DFT results

| Compound | Symmetry | Theory | Mean plasma frequency [eV] |
|---|---|---|---|
| Rb3AgAu3 | Cmcm | r2SCAN+rVV10, from the Fermi surface | 3.43 |